{"formula": "polar o-phase (Pca21) Hf0.5Zr0.5O2 (010) film with 6 layers of metal ions and vacuum on both sides", "case": "polar axis along c, alternating Hf and Zr planes, 2 H2O adsorbed per 27 Å² surface cell on each side", "xc": "one-shot HSE06 on r²SCAN+rVV10 orbitals and geometries", "remark": "this method missed its lab check; sensitive to the arrangement of H; the k-mesh can miss a band edge", "ionization energy from the bulk VBM averaged over both surfaces [eV]": 7.76}
{"formula": "vacuum-separated ZrO2 (100) slab containing 6 cation planes and constructed from the antipolar orthorhombic structure (space group Pbca)", "case": "indexing cell 10.1 Å × 5.3 Å × 5.1 Å, H2O uptake of 3 per 27 Å² per side", "xc": "one-shot HSE06 on r²SCAN+rVV10 orbitals and geometries", "remark": "this method missed its lab check; some molecules are loosely bound and turn easily; sensitive to the arrangement of H; the k-mesh can miss a band edge", "ionization energy from the bulk VBM averaged over both surfaces [eV]": 7.25}
{"formula": "m-HfO2 (-111) slab in vacuum (P21/c, 6 cation layers)", "case": "bare, defects per 44 Å²: 1 Ca on Hf and 1 V_O, dopant position: cation layer 1 (surface)", "xc": "r²SCAN+rVV10", "remark": "not checked against measurements; the k-mesh can miss a band edge", "ionization energy (IE) on the side nearer the dopant atoms [eV]": 5.93, "IE (face away from the dopants) [eV]": 6.84, "electron affinity of the surface near the dopants [eV]": 1.75, "χ (surface far from the dopants) [eV]": 2.66, "calculated VBM–CBM gap (counting any surface states) [eV]": 4.19}
{"formula": "m-HfO2 (-111) slab in vacuum (P21/c, 6 cation layers)", "case": "bare, doped with 1 La for Hf and 1 interstitial H per 44 Å² cell, dopants in the second cation layer", "xc": "r²SCAN+rVV10", "remark": "not checked against measurements; the k-mesh can miss a band edge", "ionization energy (IE) on the side nearer the dopant atoms [eV]": 7.06, "IE (face away from the dopants) [eV]": 6.40, "electron affinity of the surface near the dopants [eV]": 3.29, "χ (surface far from the dopants) [eV]": 2.63, "calculated VBM–CBM gap (counting any surface states) [eV]": 3.77}
{"formula": "free-standing θ-Al2O3(001) slab (C2/m) with 6 cation layers", "case": "planes indexed in a 11.8 × 2.9 × 5.6 Å lattice, strained by +2% along both in-plane axes, bare surfaces", "xc": "HSE06 on r²SCAN+rVV10 geometries", "remark": "not checked against measurements; the k-mesh can miss a band edge", "ionization energy averaged over both surfaces [eV]": 9.18, "E_vac − E_CBM averaged over both faces [eV]": 4.23, "calculated VBM–CBM gap (counting any surface states) [eV]": 4.95}
{"formula": "a free-standing (100) film of 8 cation layers cut from anatase (I41/amd) TiO2", "case": "2×1 cell, with 10 H2O taken up on each face per 72 Å² cell", "xc": "one-shot HSE06 on r²SCAN+rVV10 orbitals and geometries", "remark": "this method missed its lab check; some molecules are loosely bound and turn easily; sensitive to the arrangement of H; the k-mesh can miss a band edge", "ionization energy from the bulk VBM averaged over both surfaces [eV]": 7.08}
{"formula": "substrate-free HfO2 film 8 cation layers thick, cut parallel to the (112) plane of the tetragonal P42/nmc crystal", "case": "planes indexed using lattice constants 3.6, 3.6, 5.2 Å, surface oxygen replaced by NH, 1 on each face of the 36 Å² cell", "xc": "r²SCAN+rVV10", "remark": "the same calculation in HSE06 missed its lab check; it may have no barrier to the lower form; sensitive to the arrangement of H; only metastable; the k-mesh can miss a band edge", "ionization energy from the bulk VBM averaged over both surfaces [eV]": 7.36}
{"formula": "unsupported (100) nanosheet of 8 cation layers taken from cubic rock-salt AlN (Fm-3m)", "case": "clean slab", "xc": "HSE06 on r²SCAN+rVV10 geometries", "remark": "this method missed its lab check; the k-mesh can miss a band edge", "ionization energy from the bulk VBM averaged over both surfaces [eV]": 5.25}
{"formula": "free-standing wurtzite (P6_3mc) GaN(11-20) slab with 10 cation layers", "case": "clean slab", "xc": "one-shot HSE06 on r²SCAN+rVV10 orbitals and geometries", "remark": "not checked against measurements; the k-mesh can miss a band edge", "ionization energy averaged over both surfaces [eV]": 6.65, "E_vac − E_CBM averaged over both faces [eV]": 3.60, "calculated VBM–CBM gap (counting any surface states) [eV]": 3.05}